tetragonal Ta-Pt-Ni compound Ta2Pt9Ni (P4/mmm, No. 123), neutral Pt vacancy (site 3 of 4), relative to the pure elements, supercell of 24 atoms | r²SCAN | formation enthalpy 1.84 eV
tetragonal CaPtGeSi2(1 0 0) (I4mm, No. 107), d_slab = 10.7 Å | r²SCAN | mean density of states in a window of roughly ±0.2 eV centred on E_F 0.322 states/eV per atom
orthorhombic KB3H8 (Cmcm, No. 63), B-site Ga (4-fold site), 1 of 12 replaced | PBEsol | substitution energy 1.10 eV
NpSeO5 (P21/m), sheet, 2 layers | r2SCAN+D3(BJ) | net spin moment 0.14 Bohr magnetons per atom
orthorhombic BSF (Amm2, No. 38), neutral Li in an interstitial position, supercell of 24 atoms | rVV10 (remark: doubtful) | net spin magnetisation per cell 0.084 μB | largest local magnetic moment (spin contribution) 0.005 μB
Ta11MoIr12 (Cm) | HSE06 | mean density of states in a window of roughly ±0.4 eV centred on E_F 0.575 states/eV per atom
tetragonal Co3NiSi8 (cobalt nickel silicide) (P4/mmm, No. 123), Co-site Fe (site 1 of 2), 1 of 12 replaced | HSE06 | mean density of states in a window of roughly ±0.4 eV centred on E_F 0.231 states/eV per atom
monoclinic CdSnAsSb (Cc, No. 9) | r2SCAN+D3(BJ)-ATM | theoretical band gap E_g 0.00 eV